Task: estimate the r2SCAN meta-GGA result for rutile-type RhO2.
Answer: density of states N(E) averaged over approximately EF ± 0.2 eV 0.592 states/eV per atom